Simulation summary

crystal & functional & result \\
\hline
CH3N(CH2)CH3 on Ir(111) & rev-vdW-DF2 & shortest C–Ir bond length between adsorbate and surface 2.10 Å; shortest N–Ir bond length between adsorbate and surface 2.19 Å; longest C-N bond length in the adsorbate 1.51 Å \\
CH2CNCH adsorbate on the Al/Ir-terminated IrAl(110) facet & rev-vdW-DF2 & shortest C–Ir bond length between adsorbate and surface 2.05 Å; shortest C–Al bond length between adsorbate and surface 2.33 Å; carbon–hydrogen bond length in the adsorbate 1.10 Å; longest C-N bond length in the adsorbate 1.33 Å; length of the C–C bond in the adsorbed state 1.49 Å \\